Fe2Co3Ni3 in P-4m2, -1.6% biaxial strain in the (001) plane
functional: DFT (PBE)
magnetic moment: 1.49 μ_B/atom

Mo1 Nb2 S6 Se2 W1, 2D sheet
functional: DFT (PBEsol)
workfunction: 5.94 eV

Cu1 O4 Sn3 in #99
functional: DFT-LDA
near-Fermi-level density of states (DOS, window half-width ≈ 0.2 eV): 0.224 states/eV per atom

Mo2 S1 Se7 W2 in #6
functional: PBE+D3(BJ)
remark: doubtful
conduction-band effective mass: 0.49 mₑ